Simulation summary

Calculations on the reaction Ru(EtCp)2* → Ru(cyclo[C(CH2CH3)CCHCHCH])(EtCp)* + H* on Ru(10-15) with harmonic transition-state theory on RPBE//rev-vdW-DF2 (remark: the barrier may be too low, as DFT didn't follow the whole path; the reactant is unbound in this method, so this means little) yield a 200 °C forward rate constant, log10(k/s⁻¹) of 12.7, a 300 °C forward rate constant, log10(k/s⁻¹) of 12.7 and a 400 °C forward rate constant, log10(k/s⁻¹) of 12.7.
With harmonic transition-state theory on RPBE//rev-vdW-DF2, we obtain for the rearrangement of Hf(NH2)I2* into Hf(HI)(NH)I* on the Hf/N termination of HfN(100) (remark: the program warned about an electronic state) a 200 °C forward rate constant, log10(k/s⁻¹) of -6.2, a 300 °C forward rate constant, log10(k/s⁻¹) of -2.7, a 400 °C forward rate constant, log10(k/s⁻¹) of -0.2 and a log10 of the reverse rate constant in s⁻¹ at 300 °C of 11.7.
With harmonic transition-state theory on r2SCAN+rVV10//rev-vdW-DF2, we obtain for the reaction TiH(NH)F* → TiH(NH)* + F* on N/Ti-terminated TiN(100) (remark: the same calculation in rev-vdW-DF2 missed its lab check on barriers) a 200 °C forward rate constant, log10(k/s⁻¹) of -7.4, a 300 °C forward rate constant, log10(k/s⁻¹) of -3.9, a 400 °C forward rate constant, log10(k/s⁻¹) of -1.4 and a log10 of the reverse rate coefficient in s⁻¹ per surface site at 300 °C, for unit coverages of the reacting species of 6.2.
With harmonic transition-state theory on RPBE//rev-vdW-DF2, we obtain for the bond-breaking step that turns adsorbed AlClI into adsorbed AlI plus chlorine adatom on Al/Ni-terminated NiAl(110) a 200 °C forward rate constant, log10(k/s⁻¹) of 6.6, a 300 °C forward rate constant, log10(k/s⁻¹) of 7.6, a 400 °C forward rate constant, log10(k/s⁻¹) of 8.3 and a log10 of the reverse rate coefficient in s⁻¹ per surface site at 300 °C, for unit coverages of the reacting species of 12.2.
Calculations on the splitting of SiF3N(CH3)2* into N(CH3)2* and SiF3* on the C54-TiSi2(111) surface with silicon as the outermost layer with harmonic transition-state theory on optB88-vdW//rev-vdW-DF2 (remark: the same calculation in rev-vdW-DF2 missed its lab check on barriers; the barrier may be too low, as DFT didn't follow the whole path; DFT didn't follow the whole path) yield a 200 °C forward rate constant, log10(k/s⁻¹) of 5.1, a 300 °C forward rate constant, log10(k/s⁻¹) of 6.2, a 400 °C forward rate constant, log10(k/s⁻¹) of 7.0, a log10 of the reverse rate coefficient in s⁻¹ per surface site at 300 °C, for unit coverages of the reacting species of 4.9 and a log10 of the fraction of gas-phase collisions with the surface that lead to reaction at 300 °C of -5.7.
With harmonic transition-state theory on RPBE//rev-vdW-DF2, we obtain for SiHF2* → SiF2* + H* on Mo(110) a 200 °C forward rate constant, log10(k/s⁻¹) of 12.6, a 300 °C forward rate constant, log10(k/s⁻¹) of 12.8, a 400 °C forward rate constant, log10(k/s⁻¹) of 12.8 and a log10 of the reverse rate coefficient in s⁻¹ per surface site at 300 °C, for unit coverages of the reacting species of 11.5.
With harmonic transition-state theory on rev-vdW-DF2, we obtain for the reaction Rh(acac)(CO)2* → Rh(acac)(CO)* + CO* on Al/Rh-terminated RhAl(110) (acac: acetylacetonate) (remark: this method missed its lab check on barriers) a 200 °C forward rate constant, log10(k/s⁻¹) of 8.6, a 300 °C forward rate constant, log10(k/s⁻¹) of 9.6, a 400 °C forward rate constant, log10(k/s⁻¹) of 10.3, a log10 of the reverse rate coefficient in s⁻¹ per surface site at 300 °C, for unit coverages of the reacting species of 2.3 and a log10 of the fraction of gas-phase collisions with the surface that lead to reaction at 300 °C of 0.0.
Calculations on c-[CCCH2CHCHCHCH2CH]* + O* → c-[CCCH2CHCHCCH2CH]* + OH* on Rh(211) with harmonic transition-state theory on r2SCAN+rVV10//rev-vdW-DF2 (remark: the same calculation in rev-vdW-DF2 missed its lab check on barriers; the slab's lower magnetic state isn't used) yield a log10 of the forward rate constant in s⁻¹ at 200 °C, per site at unit coverages of -7.6, a log10 of the forward rate constant in s⁻¹ at 300 °C, per site at unit coverages of -4.0, a log10 of the forward rate constant in s⁻¹ at 400 °C, per site at unit coverages of -1.5 and a log10 of the reverse rate coefficient in s⁻¹ per surface site at 300 °C, for unit coverages of the reacting species of -3.2.
Calculations on HCHO* → CH2* + O* on Ir(111) with harmonic transition-state theory on r2SCAN+rVV10//rev-vdW-DF2 (remark: the same calculation in rev-vdW-DF2 missed its lab check on barriers) yield a 200 °C forward rate constant, log10(k/s⁻¹) of 2.9, a 300 °C forward rate constant, log10(k/s⁻¹) of 4.8, a 400 °C forward rate constant, log10(k/s⁻¹) of 6.1, a log10 of the reverse rate coefficient in s⁻¹ per surface site at 300 °C, for unit coverages of the reacting species of 2.0 and a log10 of the fraction of gas-phase collisions with the surface that lead to reaction at 300 °C of -1.8.
With harmonic transition-state theory on rev-vdW-DF2, we obtain for the reaction SiOH* → OH* + Si* on Mo/Si-terminated tetragonal MoSi2(110) (remark: this method missed its lab check on barriers; the barrier may be too low, as DFT didn't follow the whole path) a 200 °C forward rate constant, log10(k/s⁻¹) of 4.8, a 300 °C forward rate constant, log10(k/s⁻¹) of 6.2, a 400 °C forward rate constant, log10(k/s⁻¹) of 7.1 and a log10 of the reverse rate coefficient in s⁻¹ per surface site at 300 °C, for unit coverages of the reacting species of 7.0.
Calculations on the reaction cyclo[CCHCHCHCH]* → CHCHCHCHC* on Al/Ir-terminated IrAl(110) with harmonic transition-state theory on rev-vdW-DF2 (remark: this method missed its lab check on barriers) yield a 200 °C forward rate constant, log10(k/s⁻¹) of 4.3, a 300 °C forward rate constant, log10(k/s⁻¹) of 5.8, a 400 °C forward rate constant, log10(k/s⁻¹) of 6.8 and a log10 of the reverse rate constant in s⁻¹ at 300 °C of 8.1.
Calculations on the dissociation of adsorbed cyclo[CH(SiI3)CHCHCHCH] into adsorbed Cp and SiI3 on the Si-terminated TiSi(210) surface (lattice parameters b < c < a) with harmonic transition-state theory on RPBE//rev-vdW-DF2 (remark: close to its periodic image, so may depend on the cell's size) yield a 200 °C forward rate constant, log10(k/s⁻¹) of 2.0, a 300 °C forward rate constant, log10(k/s⁻¹) of 3.7, a 400 °C forward rate constant, log10(k/s⁻¹) of 5.0 and a log10 of the fraction of gas-phase collisions with the surface that lead to reaction at 300 °C of -12.0.